At the r2SCAN level, Mg$_{2}$AgCa$_{3}$ (space group P4/mmm, tetragonal) (on the lattice of Ca3AgIn2) shows an intrinsic resistivity at 300 K of 11 μΩ-cm.